Computed values

amorphous InGaZnO4, Zn atom (bonded to 4 O; to 5 O without the defect; 2.38 Å from the defect) at an O vacancy (charge +2; the missing O was bonded to 2 In, 1 Ga and 1 Zn; nearest metals Ga at 2.2 Å, Zn at 2.4 Å, In at 2.4 Å, In at 3.0 Å and Zn at 3.4 Å) | DFT (r2SCAN) (remark: not checked against measurements; a learned potential made the glass; without the cell's charged background, about 0.2 eV higher per unit of positive charge; with the core hole its sign may differ) | initial-state Zn 1s binding-energy shift (relative to its element's mean in the defect-free film) -0.05 eV | initial-state Zn 1s binding-energy shift (relative to the same atom without the defect) 0.43 eV